Crystal  Symmetry  Case  Method  Remark  Result
Cu2CdSiTe2Se2  Fmm2  -  r²SCAN+rVV10  -  volume 24.8 Å3/atom
Cu2ZnSiTeSe3  Cm  Pd on Cu's site  r²SCAN, against HSE06's band edges  -  acceptor level above the VBM 0.94 eV; deepest defect transition level, from the nearer of the VBM and CBM 0.40 eV
Sc2Zr3O9  C2/m  -  r²SCAN+rVV10  -  E_f -3.50 eV/atom
Ba7MgW8O32  P1  -  B3LYP  -  electronic part of the relative permittivity (εel) 3.07; lowest optical phonon frequency at Γ 38 cm-1; maximum phonon frequency ω_max at Γ (with NAC) 953 cm-1
W3Al4Ge2  C2  -  r²SCAN  -  compression modulus 183 GPa
Hf14ZrMoO32  P1  (10-2) facet  r²SCAN  -  γ_surf 1.57 J m-2
Ca3Mn2Ir2O12  P1  -  r²SCAN  -  compression modulus 167 GPa
Ba3Pt2Zn  Pnma  -  r²SCAN  -  calculated density 7.63 g/cc; ΔE vs. competing phases 26 meV atom⁻¹; cohesive energy Ec 3.86 eV/atom; total DOS at the Fermi energy 0.47 per eV per atom
TiRh2Sn2  Pmmn  -  r²SCAN  the magnetic order is undecided  highest magnetic moment on any atom 0.25 Bohr magnetons; μ0M 0.04 T; unsigned degree of spin polarisation at EF 1 %; ferromagnetic stabilization energy relative to the lowest competing magnetic order 1 meV per magnetic atom
In2SiTe  I-42d  -  r²SCAN+rVV10  -  volume 31.5 Å3/atom
Sr8Hf7VN16  C2/m  (100) facet  GGA-PBEsol  -  γ_surf 0.71 J m-2
CaIrO3  Pnma  -  r²SCAN  -  E_f -1.87 eV/atom